First-principles data

Calculations on a Zn atom (with a share of the trapped electrons; neighbours O at 2.00, 2.00 and 2.18 Å; nearest metal Zn at 2.41 Å; 2.6 Å from the defect) at interstitial H (charge -1; as a hydroxyl; nearest metals Zn at 2.5 Å, Zn at 2.5 Å, Zn at 2.6 Å, Zn at 2.6 Å and Zn at 3.1 Å) in amorphous oxide of Ga and Zn in the atomic ratio 1:5 with HSE06 on r2SCAN geometries (remark: such values missed their lab check; a learned potential made the glass; metals trap two of the electrons, and in HSE06 such forms are almost never as stable as charge +1; includes a lasting rearrangement of the glass) yield a QCC C_Q for Zn-67 of 20.3 MHz and an asymmetry parameter η of the electric field gradient tensor of 0.40. With DFT (PBEsol), we obtain for the tetragonal polymorph of ZrO$_2$ (P42/nmc) with cerium replacing 3.12% of the host cations (fully relaxed Zr$_{31}$CeO$_{64}$ supercell, one special quasi-random structure) (remark: not checked against measurements) a mean electronic dielectric constant of 5.67. With rev-vdW-DF2//r2SCAN+rVV10, we obtain for tetrakis(dimethylamido)hafnium adsorbed on a full inhibitor layer of butanoic acid (bound by nPrCOOH → C4H7O2* + ½ H2; 6.3 per nm²) on bare Ru(0001) (1.57 nm² cell) (remark: not checked against measurements) an E$_{ads}$ of the molecule (negative = bound) of -0.48 eV. With r2SCAN+rVV10, we obtain for polar orthorhombic (Pca21) HfO2 with Y on 12.5% of the cation sites, Ce on 6.25% of the cation sites and compensating vacancies on 3.12% of the O sites (stress-free, one quasi-random Hf26Y4Ce2O62 cell) (remark: the polar phase is strongly distorted) a V/N$_{cation}$ of 34.17 Å³ and a mean polar shift of the anions from ideal fluorite positions of 0.161 angstrom. Calculations on gaseous Ir(C5Me5)⁺ (doublet, cation of: (pentamethylcyclopentadienyl)iridium) with ωB97X-D3(BJ) yield a zero-point energy E$_{ZP}$ of 6.074 eV. Calculations on elemental lithium (Im$\bar{3}$m) with r2SCAN meta-GGA yield an a-axis lattice constant of 3.479 angstrom. Experimentally, it has a = 3.51 Å (bcc, 298 K). Calculations on an O atom (neighbours Ga at 1.79 Å (which has 4 O), Zn at 1.93 Å (4 O), Zn at 1.98 Å (5 O); 2.39 Å from the defect) at interstitial H (charge 0; as H on metal; nearest metals Zn at 1.7 Å, Ga at 1.9 Å, Ga at 2.6 Å, Zn at 2.8 Å and Ga at 3.4 Å) in amorphous oxide of Ga and Zn in the atomic ratio 2:1 with r2SCAN meta-GGA (remark: a learned potential made the glass; the structure isn't a minimum in HSE06; this form is never the stable one in HSE06) yield a site-projected s spin magnetisation (PAW sphere) of 0.004 electrons and an atomic p spin population (PAW sphere) of 0.067 electrons. Calculations on MeSH adsorbed on 4H-SiC(0001), with one OH on each top Si atom (not dissociated, surface concentration 1.02E14 cm-2) with r2SCAN+rVV10 (remark: an idealized termination) yield a minimum H-bond length, surface O-H···S (H···acceptor distance) of 2.36 angstrom, a largest change in S-C bond length on adsorption of 0.002 angstrom, a largest change in C-H bond length on adsorption of 0.001 angstrom and a largest change in S-H bond length on adsorption of 0.000 angstrom. Calculations on the aqueous cleavage of the Si-O bond of SiH3-OSiH3 (a cluster model of hydrogen silsesquioxane) by water (helped by H3PO4) (3 additional explicit water molecules, 1 M etchant, direct pathway without adduct formation) with r2SCAN-D4/SMD//B3LYP-D4 (remark: this method missed its lab check) yield a Gibbs free energy of the reactant complex relative to the separated reactants at 25 °C of 27.9 kJ mol⁻¹, a Gibbs energy of activation Δ‡G at 25 °C referenced to the separated reactants (Si–O bond making and breaking, 3 hydrogen transfers) of 69.9 kJ mol⁻¹ and a Gibbs energy ΔG of the post-reactive complex relative to the reactants at infinite separation (25 °C) of 27.1 kJ mol⁻¹. Calculations on the gas-phase dissociative electron attachment e⁻ + BCl2(Me-amd) → BCl(Me-amd)⁻ + Cl (Me-amd: N,N'-dimethylacetamidinato) with PBE0-D3(BJ)//ωB97X-D3(BJ) (remark: not checked against measurements) yield a thermodynamic threshold (T = 0 K) of 4.05 eV. Calculations on Be-Zr co-doped wurtzite AlN with 12.5% Be and 12.5% Zr on the cation sites (fully relaxed Al$_{36}$Be$_6$Zr$_6$N$_{48}$ supercell, one special quasi-random structure) with DFT-LDA (remark: not checked against measurements) yield a unit-cell parameter a of 3.141 angstrom and a c-axis lattice constant of 4.871 angstrom. Calculations on defect-free O site near the all-amorphous interface of HfO$_2$ on InGaZn$_4$O$_7$ (1.8 Å into the amorphous InGaZn4O7 from interface 1, total charge +1, reaction: O-H → H on another O, sought towards the channel's middle) with r2SCAN + harmonic transition-state theory (remark: one path at one site in one model; only H's modes are counted; no tunnelling; not checked against measurements) yield a factor by which the forward reaction is faster with hydrogen than with deuterium at 125 °C of 3.8 and a factor by which the forward reaction is faster with hydrogen than with deuterium at 400 °C of 2.4. With HSE06 on r2SCAN geometries, we obtain for an In atom (with a share of the trapped electrons; neighbours O at 2.15, 2.18, 2.18 and 2.23 Å; nearest metal Ga at 2.99 Å; 2.12 Å from the defect) at an O vacancy (charge 0; the missing O was bonded to 2 In, 1 Ga and 1 Zn; nearest metals Ga at 1.8 Å, In at 2.1 Å, In at 2.1 Å, Zn at 2.5 Å and Ga at 3.5 Å) in a-InGaZnO (In:Ga:Zn = 5:1:3) (remark: such values missed their lab check, which had only other elements; a learned potential made the glass) a ¹¹⁵In NMR quadrupolar coupling parameter C_Q of 250 MHz and an asymmetry parameter η of the electric field gradient tensor of 0.36. Calculations on the surface reaction CH$_4$_ads → CH$_3$_ads + H_ads on single-crystal W(110) with rev-vdW-DF2 (remark: not checked against measurements) yield a reaction energy with each species adsorbed separately of -0.86 eV. Calculations on an O interstitial defect in germanium (at the measured lattice, charge 0, C1 but nearly C2 symmetry, local vibrational mode: the highest of 2, an asymmetric Ge-O-Ge stretch) with r2SCAN meta-GGA yield a ν$_{harm}$(¹⁸O) − ν$_{harm}$(¹⁶O) for isotopic substitution of the defect O of -44.4 cm-1. With DFT (PBEsol), we obtain for a 3-atom Mo cluster on bare Si0.5Ge0.5(100), with buckled dimers (p(2×2)) (before reaction with the surface) (remark: the same calculation in r2SCAN+rVV10 missed its lab check; an atom lies within the surface; may include a change of the surface itself; rests on an intact structure that is metastable against reacting with the surface; the flat form isn't level) an energy of the heaped or upright form less the flat-lying form of -0.35 eV. Calculations on O⁻ formation from gaseous SO$_2$F by electron-induced ion-pair dissociation, leaving SOF⁺ with B2GP-PLYP-D3(BJ)//ωB97X-D3(BJ) (remark: not checked against measurements) yield a thermodynamic threshold (T = 0 K) of 11.98 eV. With r2SCAN+rVV10, we obtain for an unsupported w-ZnO(10$\bar{1}$0) film (P6_3mc, 6 cation layers) (biaxial strain ε = -2%, bare surfaces) (remark: not checked against measurements) a cation interlayer distance d_1,2, counted from the surface and averaged over the two sides of the slab of 2.776 angstrom, a cation interlayer distance d_2,3, counted from the surface and averaged over the two sides of the slab of 2.851 angstrom and a cation interlayer distance d_3,4, counted from the surface and averaged over the two sides of the slab of 2.859 angstrom. With r2SCAN+rVV10, we obtain for single Zn adatom on a free-standing pristine 1T-ZrS$_2$ monolayer (at its adsorption site) (remark: this method missed its lab check) a d$_⊥$ from the sheet mid-plane of 2.21 angstrom. Calculations on the gas-phase reaction Pt(acac)2 + H2O → Pt(OH)(acac) + Hacac (acac: acetylacetonato) with r2SCAN-D4//PBE0-D3(BJ) (remark: not checked against measurements) yield an enthalpy change of the reaction at 298 K of 199.3 kJ mol⁻¹. With r2SCAN-D4//ωB97X-D3(BJ), we obtain for the gas-phase dissociative electron attachment e⁻ + AlCl2(NEtMe) → AlCl2⁻ + NEtMe (remark: not checked against measurements) a thermodynamic threshold (T = 0 K) of 1.57 eV. Calculations on the gas-phase ion-pair formation e⁻ + MeNHNH2 → CH3NNH2⁺ + H⁻ + e⁻ (parent molecule: methylhydrazine) with ωB97M-V//ωB97X-D3(BJ) (remark: not checked against measurements) yield a thermodynamic threshold (T = 0 K) of 9.51 eV. Calculations on a self-supporting film (orientation (110), thickness 0.99 nm) of copper dialuminide (I4/mcm) (9-atomic-layer slab with two Al-terminated surfaces, each cleaved 1.35 Å above the underlying Al layer, top side carrying an ordered H adlayer of 4.9 × 10¹⁴ atoms/cm²) with r2SCAN meta-GGA (remark: this method missed its lab check on elements' work functions) yield an average work function of the top and bottom surfaces of 4.40 eV. With ωB97M-V/SMD//B3LYP-D4 with no outer waters, we obtain for the aqueous species WO$_2$(OH)(H$_2$O)$_3$⁺ (distorted octahedral coordination, spin singlet) a HOMO energy level (E$_{HOMO}$) of -11.194 eV, an energy of the lowest unoccupied molecular orbital (which may be diffuse) of 0.139 eV, a continuum solvation energy of -461.3 kJ mol⁻¹ and a dipole moment relative to the centre of mass of 18.10 D. Calculations on a free-standing (111) film of 5 cation layers cut from cubic P-43m HfO2 (at +3% biaxial strain, bare, held to its symmetry) with PBEsol on r2SCAN+rVV10 geometries (remark: not checked against measurements) yield a parent-crystal energy at the film's strain, referenced to the bulk monoclinic P21/c phase at zero strain of 203.2 meV per cation. With one-shot HSE06 on r2SCAN+rVV10 orbitals and geometries, we obtain for a free-standing (101) film of 5 cation layers cut from tetragonal (P42/nmc) Hf0.5Zr0.5O2 (indexed on a 3.6 × 3.6 × 5.2 Å cell, Hf and Zr in alternate planes, with 4 HF taken up on each face per 45 Å² cell) (remark: this method missed its lab check; it may have no barrier to the lower form; sensitive to the arrangement of H; only metastable; the k-mesh can miss a band edge) an ionization energy (IE) from the bulk VBM to the higher of the two faces' vacuum levels of 8.02 eV and an ionisation potential from the bulk valence band maximum at the lower-vacuum-level face of 7.99 eV. Calculations on the gas-phase insertion pathway from SiH$_4$ + SiH$_2$ to Si$_2$H$_6$ with ωB97X-D3(BJ) yield a reacting Si-H bond length in reactant 1 of 1.48 angstrom, a Si-H Mayer BO (reacting bond, reactant 1) of 0.96 and a q$_{Hirshfeld}$(Si) in the first reactant of 0.29 e. Calculations on a pair of neutral W and Ir atoms in vacuum (lowest-lying state found, classical elastic scattering, repulsive part of the interaction, vs. relative kinetic energy) with scalar-relativistic ωB97M-V (remark: not checked against measurements) yield a momentum-transfer cross section at 100 eV of 5.11 Å², a momentum-transfer cross section at 300 eV of 3.54 Å², a momentum-transfer cross section at 1000 eV of 2.17 Å² and a momentum-transfer cross section at 3000 eV of 1.29 Å². Calculations on a ferroelectric Pca2_1 Hf$_{0.5}$Zr$_{0.5}$O$_2$(001) film sandwiched between W(110) electrodes under short-circuit conditions (8 cation planes thick, ordered alloy, at +1% biaxial strain, bcc W strained to fit the film, abrupt single-domain model, polarization counted from cubic fluorite, planes counted from the interface that the polarization points away from) with r2SCAN+rVV10 (remark: not checked against measurements) yield a Fermi-level density of states of cation layer 1 of 0.11 per eV per cation, a Fermi-level density of states of cation layer 2 of 0.0059 per eV per cation, a Fermi-level density of states of cation layer 3 of 0.00030 per eV per cation, a Fermi-level density of states of cation layer 4 of 2.6e-05 per eV per cation, a Fermi-level density of states of cation layer 5 of 6.2e-05 per eV per cation and a Fermi-level density of states of cation layer 6 of 0.00069 per eV per cation. Calculations on an N dangling bond (backed by three Ga) near the interface of Si3N4 on the polar faces of GaN (0.8 Å into the GaN from interface 2, the N face, (000-1), of GaN against Si3N4, total charge 0, reaction: N-H + H′2 → N-H′ + HH′) with r2SCAN meta-GGA (remark: one path at one site in one model; an end point may not be fully relaxed; more than one step, with one saddle converged; not checked against measurements) yield an E(TS) w.r.t. isolated passivated site (q = 0) + gas-phase H$_2$ of 1.17 eV. Calculations on a short-circuited SrRuO$_3$/BaTiO$_3$/SrRuO$_3$ (001) capacitor with a tetragonal P4mm film and SrO-terminated electrodes (21 cation planes thick, ending in TiO2, cubic perovskite SrRuO3 strained to fit the film, abrupt single-domain model, planes counted from the interface that the polarization points away from) with r2SCAN+rVV10 (remark: not checked against measurements) yield an out-of-plane polar cation–anion displacement in cation layer 1 of 0.11 angstrom, an out-of-plane polar cation–anion displacement in cation layer 2 of 0.09 angstrom, an out-of-plane polar cation–anion displacement in cation layer 3 of 0.10 angstrom, an out-of-plane polar cation–anion displacement in cation layer 4 of 0.08 angstrom, an out-of-plane polar cation–anion displacement in cation layer 5 of 0.10 angstrom and an out-of-plane polar cation–anion displacement in cation layer 6 of 0.08 angstrom. With rev-vdW-DF2, we obtain for dissociation of adsorbed Al(CH$_3$)$_2$Cl into Al(CH$_3$)$_2$* and Cl* on Al-terminated Al$_3$Ta(110) (remark: this method puts whole depositions too far uphill) a reaction energy with each species adsorbed separately of 0.43 eV.